Sr2ZnBiSb (Cmc21) by r2SCAN+rVV10 => energy offset between the first and second valence bands 0.01 eV
Rb3AcU2O9 (P-3m1) by r2SCAN meta-GGA => energy offset between the first and second valence bands 0.00 eV
AgCo(SeO3)2 (Pna21) by r2SCAN+U => energy offset between the first and second valence bands 0.00 eV
NbP2S8 (P-4n2) by r2SCAN meta-GGA => energy offset between the first and second valence bands 0.00 eV
KSmP2S6 (P21) by r2SCAN meta-GGA => energy offset between the first and second valence bands 0.00 eV
Pb8Zn(BO3)6 (R-3) by r2SCAN meta-GGA => energy offset between the first and second valence bands 0.03 eV
YRhZn4 (F-43m) by r2SCAN meta-GGA => energy offset between the first and second valence bands 1.56 eV
AgIO2F2 (Cmcm) by r2SCAN+rVV10 => energy offset between the first and second valence bands 0.00 eV
CsNaCeO3 (P21/m) by r2SCAN meta-GGA => energy offset between the first and second valence bands 0.06 eV
Cs4Hg3Cl10 (I4/mmm) by r2SCAN+rVV10 => energy offset between the first and second valence bands 0.06 eV
Na2YSbSe4 (P2/m) by r2SCAN+rVV10 => energy offset between the first and second valence bands 1.23 eV
C12H10Cl3NO3S (P21/m) by r2SCAN+rVV10 => energy offset between the first and second valence bands 0.03 eV
Pr2TmCuS5 (Cmc21) by r2SCAN meta-GGA => energy offset between the first and second valence bands 0.21 eV
CaLuCuSe2S (Cmcm) by r2SCAN meta-GGA => energy offset between the first and second valence bands 0.00 eV
TiO(SO4) (C2/c) by r2SCAN meta-GGA => energy offset between the first and second valence bands 0.00 eV
AgAlS2 (R3m) by r2SCAN meta-GGA => energy offset between the first and second valence bands 0.00 eV